Calculated properties

- Y2Ru3Al in R-3m: r²SCAN + spin-orbit coupling magnetic anisotropy constant K 0.97 MJ/m³, magnetocrystalline anisotropy energy 0.22 meV per magnetic atom, magnetocrystalline anisotropy field μ₀H_A 11 T, magnetic hardness parameter 5.02, theoretical maximum energy product 10 kJ/m³
- C15H13MnNO5 in P-1: r²SCAN + spin-orbit coupling magnetic anisotropy constant K 0.0016 MJ/m³, magnetocrystalline anisotropy energy 0.0034 meV per magnetic atom